First-principles data

Cl-covered Ti(0001) (3.4 Cl atoms per nm² on the terrace), etch step *TiCl + *Cl → TiCl2(g) (the Ti is an adatom, and takes Cl from the terrace), in-plane supercell area: 1.19 nm2
functional: rev-vdW-DF2//r²SCAN+rVV10
remark: not checked against measurements; its electronic state is in doubt; r2SCAN+rVV10's magnetism here may be an artefact
E<sub>a</sub>: 0.19 eV
barrier for the reverse step, starting from the adsorbed products: 0.11 eV

cation-anion co-doped m-HfO<sub>2</sub> (P21/c), Sc on 12.5% of cation sites, F on 6.25% of anion sites, cell and ions relaxed to zero stress, single Hf<sub>28</sub>Sc<sub>4</sub>O<sub>60</sub>F<sub>4</sub> SQS cell
functional: HSE06 hybrid DFT
remark: not checked against measurements
computed electronic band gap (counting any defect levels): 5.85 eV

ZnGaInO<sub>4</sub> (space group P2/m), F<sub>i</sub> defect, Ga and Zn ordered in rows, charge +2, spin 3/2, about Cs symmetry, nucleus: Ga with 5 O at 1.89 to 2.10 Å, 1.9 Å from the atom with the most spin
functional: PBEsol on HSE06 geometries
remark: the isotropic part lacks core polarization
A<sub>iso</sub>(⁶⁹Ga): -24.2 MHz
⁶⁹Ga anisotropic hyperfine parameter b (A∥ = a + 2b): -0.32 MHz

Ni adatom on a free-standing 1T-HfSe<sub>2</sub> monolayer with a nearest-neighbour Se divacancy across the layer, one vacancy in the top and one in the bottom face
functional: HSE06+rVV10 on r²SCAN+rVV10 geometries
remark: the same calculation in r2SCAN+rVV10 missed its lab check; the empty opening is metastable
binding strength at the deepest site, measured from the isolated atom (positive if bound): 4.39 eV
E<sub>TS</sub> (through-sheet penetration, free atom = 0): -3.19 eV
energy at the most stable site relative to an adatom on the pristine sheet: -1.21 eV
energy at the through-sheet saddle point with respect to an adatom on the defect-free sheet: -0.01 eV

SiICH<sub>2</sub>CHCH<sub>2</sub>* on Si-terminated IrSi(011) (setting with b < a < c)
functional: r²SCAN+rVV10//rev-vdW-DF2
remark: the same calculation in rev-vdW-DF2 missed its lab check
formation energy w.r.t. CH<sub>4</sub>(g) + SiH<sub>4</sub>(g) + HI(g) + H<sub>2</sub>(g): -0.51 eV

a-Al<sub>2</sub>O<sub>3</sub> with an OH site density of 7.2 sites/nm², MoOF4 adsorbed on a full inhibitor layer of bis(dimethylamino)dimethylsilane (bound by SiMe2(NMe2)2 + H* → SiC4H12N* + C2H7N; 1.8 per nm²), 10 Pa gas pressure, 1.11 nm² cell
functional: transition-state theory on optB88-vdW//r²SCAN+rVV10
remark: not checked against measurements; one patch of a glass that a learned potential made; the slab has a lower form; with estimated vibrations
log10 θ<sub>eq</sub> of the intact molecule at 400 °C, neglecting reactions: -3.8

the aqueous cleavage of the Si-Si bond of SiH-Si at a corner of a ten-atom cage cut from silicon and capped with H, as on a (111) face (a cluster model of silicon) by F⁻, 3 further explicit waters, etchant at 1 mol/L, associative path
functional: ωB97M-V/SMD//B3LYP-D4
remark: this method missed its lab check
largest free energy barrier at 25 °C measured from the reactants or any preceding minimum: 103.5 kJ mol⁻¹
decadic logarithm of the Eyring–Polanyi rate per bond in s⁻¹ at 25 °C with etchant at 1 mol dm⁻³: -5.3
log_10 of the per-bond second-order Eyring rate constant (M⁻¹ s⁻¹) at 25 °C in the dilute limit: -5.3

TiC (space group Fm-3m), Zn solute, Δμ<sub>i</sub> ≤ 0 and vacancy E<sub>f</sub> ≥ 0 as the only bounds on the rich limits, no limits from other compounds
functional: PBEsol on r²SCAN geometries
remark: the same calculation in r2SCAN missed its lab check
activation energy for C-vacancy-mediated diffusion at equilibrium under Ti-rich conditions, referenced to the most stable site: 2.71 eV
equilibrium activation energy Q for diffusion via C vacancies in the C-rich limit, measured from its lowest-energy site: 3.38 eV

amorphous multicomponent oxide with In, Ga and Zn cations in a mole ratio of 4:1:1, O atom (bonded to 3 In; to 3 In and 1 Zn without the defect; 2.79 Å from the defect) at interstitial H (charge -1; as H on metal; nearest metals Zn at 1.6 Å, In at 1.8 Å, In at 3.0 Å, Ga at 3.2 Å and In at 3.2 Å)
functional: HSE06 on r²SCAN geometries
remark: such values missed their lab check; a learned potential made the glass; usually not the lowest form at this charge
¹⁷O C_Q: 4.75 MHz

gaseous Rh(SiH3)(CO)3, name: tricarbonyl(silyl)rhodium
functional: ωB97M-V//ωB97X-D3(BJ)
Rh 4d character of the orbital vacated on vertical ionization: 78 %
Rh 5s character of the orbital vacated on vertical ionization: 12 %
Si 3p character of the orbital vacated on vertical ionization: 6 %
rms radius of the hole orbital for vertical ionization: 1.3 angstrom

sinoite (Si<sub>2</sub>ON<sub>2</sub>), Se<sub>O</sub> defect
functional: r2SCAN meta-GGA
nearest-neighbour distance d<sub>NN</sub> of Se (neighbour: Si), charge +1: 2.27 angstrom
selenium displacement from the lattice site in the +1 charge state: 0.94 angstrom
nearest-neighbour distance d<sub>NN</sub> of Se (neighbour: Si), charge 0: 2.22 angstrom
selenium displacement from the lattice site in the 0 charge state: 0.90 angstrom

an O vacancy near the interface of Si4O5N2 on Si(001), 0.3 Å into the amorphous Si4O5N2 from interface 1, total charge 0, reaction: Si-Si + H2O → Si-OH + H-Si
functional: HSE06 hybrid DFT
remark: one path at one site in one model; an end point may not be fully relaxed; the path dips below its start; the path dips below its end; not checked against measurements
reaction energy, ΔE: -0.33 eV

tetragonal (P42/nmc) Hf<sub>0.5</sub>Zr<sub>0.5</sub>O<sub>2</sub>:Ca with Ca at a cation-site fraction of 3.12% and compensating V_O at an O-site fraction of 1.56%, 0% biaxial strain relative to the polar phase's (001) plane, lowest-energy orientation for this phase, one Zr<sub>16</sub>Hf<sub>15</sub>CaO<sub>63</sub> SQS cell
functional: r²SCAN+rVV10
crystal volume per cation-sublattice site: 33.60 Å^3
average in-plane normal stress, (σ<sub>1</sub> + σ<sub>2</sub>)/2, tension positive: 1.1 GPa

a-TiO<sub>2</sub>, reaction Ti-O + H2O → Ti-OH + H-O of one molecule with one Ti-O bond, minimum from a search over such bonds
functional: PBE0-D3(BJ) on r²SCAN+rVV10 geometries
remark: barely checked against measurements; a learned potential made the glass; probably about 0.2 eV too low, to judge by coupled cluster on molecules; the search is unsure in glasses with a metal; the attacked bond doesn't fully break
TS energy (relative to the isolated molecule and bare glass): -0.33 eV

gas-phase dissociative ionization e⁻ + ZnCp2 → ZnCp⁺ + Cp + 2 e⁻
functional: ωB97M-V//ωB97X-D3(BJ)
remark: not checked against measurements
thermodynamic threshold (T = 0 K): 9.97 eV

SiO<sub>2</sub>(0001) (α-quartz, 9.7 geminal SiOH/nm²), etch step (*O)2SiF2 + CF2(g) → (*O)SiF2-CF2-*O (CF2 inserting into the Si-O back bond), lateral cell size: 1.44 nm²
functional: transition-state theory on HSE06-D3(BJ)//r²SCAN+rVV10
remark: r2SCAN+rVV10 missed its lab check on barriers; a higher saddle may lie on the way
log10(r/s⁻¹) for barrier crossing per vacant site from the gas at 1 Torr and 25 °C: -14.9
log10(r/s⁻¹) for barrier crossing per vacant site from the gas at 1 Torr and 250 °C: -8.4
log10(r/s⁻¹) for barrier crossing per vacant site from the gas at 1 Torr and 600 °C: -4.8
log10 of the rate constant in s⁻¹ for passage from the adsorbed state through the TS at 25 °C: -10.6
log10 of the rate constant in s⁻¹ for passage from the adsorbed state through the TS at 250 °C: -1.5
log10 of the rate constant in s⁻¹ for passage from the adsorbed state through the TS at 600 °C: 3.3

the reaction SiOCH(CH2N(CH3)2)(CH3)* → dmap* + Si* on Ni/Si-terminated NiSi(111) precovered with 7.8 O per nm², 1.16 nm² cell, dmap: 1-dimethylamino-2-propoxide
functional: r²SCAN+rVV10//rev-vdW-DF2
remark: not checked against measurements; the surface itself rearranges; the layer rearranges into a lower form than its reference; the layer has a lower arrangement that the search missed; the search may have missed a lower arrangement of the layer
ΔE<sub>rxn</sub> (species adsorbed separately): -0.42 eV

surface reaction WOCl<sub>4</sub>* + Si* → WOCl<sub>3</sub>* + SiCl* on the Si-terminated (112) surface of tetragonal WSi<sub>2</sub>
functional: harmonic transition-state theory on r²SCAN+rVV10//rev-vdW-DF2
remark: the same calculation in rev-vdW-DF2 missed its lab check on barriers; the saddle has no imaginary mode on a rigid slab; the barrier may be far too high, as the path may not begin at the reactant's lowest pose
log10 of the site-normalized forward rate constant in s⁻¹ at unit coverages, 200 °C: 7.0
log10 of the site-normalized forward rate constant in s⁻¹ at unit coverages, 300 °C: 7.9
log10 of the site-normalized forward rate constant in s⁻¹ at unit coverages, 400 °C: 8.5

N vacancy with added F near the interface of SiO2 on the polar faces of GaN, 1.3 Å deep in GaN, interface 1, Ga-face (0001) GaN/SiO<sub>2</sub>
functional: TASK
remark: one site in one model; its depth differs with its charge; the same calculation in HSE06 missed its lab check
E(+2/0) − E<sub>V</sub>, with E<sub>V</sub> of GaN: 1.72 eV

Si (space group Fd-3m), Ag occupying an interstitial site at a (111) extrinsic fault, charge state +1, relative to its most stable bulk site
functional: HSE06 on r²SCAN geometries (VASP)
remark: not checked against measurements
site energy ΔE for 4-fold Si coordination, 0.4 Å from the central plane of the planar defect: -0.032 eV
site energy ΔE for 6-fold Si coordination, 3.1 Å from the central plane of the planar defect: -0.248 eV

oxidative addition RhCl(PF3)2(g) + CH3CH2I(g) → Rh(C2H5)ClI(PF3)2(g)
functional: ωB97X-D3(BJ)
C–I distance in the product (broken bond): 3.55 angstrom
MBO(C···I) for the cleaved bond in the product: 0.00
newly formed Rh–C bond distance in the product: 2.07 angstrom
Mayer bond order of the new Rh-C bond in the product: 1.00
newly formed Rh–I bond distance in the product: 2.60 angstrom
Mayer bond order of the new Rh-I bond in the product: 0.92

gaseous In(CH3)3
functional: HSE06-D3(BJ)//r²SCAN+rVV10
remark: only r2SCAN+rVV10 has a lab check's verdict
E(dimer) − 2E(monomer), per dimer: -0.36 eV

β-Si<sub>3</sub>N<sub>4</sub>, Y<sub>Si</sub> defect, lowest-energy structure taken separately for each charge
functional: HSE06 hybrid DFT
remark: not checked against measurements
acceptor ionization energy (0/-1): 0.65 eV
∂(ε(0/-1) − E<sub>VBM</sub>)/∂P: 0 meV/GPa
pressure coefficient of the (0/-1) transition level relative to the conduction band, as depth below the CBM: 13 meV/GPa

gaseous SiS2, name: silicon disulfide
functional: PBE0-D3(BJ)//ωB97X-D3(BJ)
remark: not checked against measurements
electron affinity (vertical): 0.70 eV
adiabatic electron affinity EA_ad: 1.90 eV
E(neutral) − E(anion) at the anion's equilibrium geometry: 2.76 eV